PBE run on HfMoN2 [P-3m1] finished: volume per atom = 11.0 Å3/atom
PET-OMat-S (machine-learned potential) run on AgCu2Al [Fm-3m] finished: volume per atom = 14.0 Å3/atom
PET-OMat-S (machine-learned potential) run on CePtIn [P-62m], +0.5% biaxial strain parallel to (0001) finished: ΔE vs. the undeformed cell = 0.317 meV/atom, average in-plane normal stress (+ tensile, − compressive) = 0.450 GPa
HSE03 run on Ti2Si3C5 [P3m1], ε_[1-100] = +1.6%, uniaxial finished: theoretical E_g = 1.50 eV
LDA run on HgCdSeTe [P4/mmm] finished: minimum optical phonon frequency ω_min at the Γ point (imaginary modes negative) = 22.34 1/cm
PBE run on zinc-blende AlP [F-43m], +1.6% biaxial strain in the (110) plane (remark: doubtful) finished: electron effective mass m* = 0.34 m_0
PBEsol run on Zr2N2O [I4/mmm] finished: elastic-constant Debye temperature T_D = 389.4 K
PBEsol run on Y2ScGaN4 [R3m] finished: theoretical lowest direct bandgap = 1.303 eV
PBEsol run on SnCdZnO3 [P3m1] finished: ρ = 6.294 g/cm3, mean nearest-neighbor separation = 2.104 angstrom, cell length a = 3.385 angstrom, lattice parameter c = 18.32 angstrom, average of the 4 shortest interatomic distances from the Sn site = 2.304 angstrom
LDA run on BSb [F-43m] finished: volume per atom = 17.3 Å3/atom
HSE06 run on TiTaO4 [I-4m2] finished: maximum site-projected spin moment = 0.642 Bohr magnetons
r2SCAN+D3(BJ) run on BiSbSeTe2, sheet, -1.5% biaxial strain in its plane finished: ΔE vs. the undeformed cell = 4.108 meV/atom, mean in-plane stress (σ_xx + σ_yy)/2 (negative in compression) = -1.391 N/m